## CuS3Sc3SeTe in P-6
MS2 results
remark: doubtful: it includes the strain energy of another functional's geometry
mixing energy relative to Sc3CuS3Se2 and Sc3CuS3Te2 in the P-62m structure: -3.953 meV atom⁻¹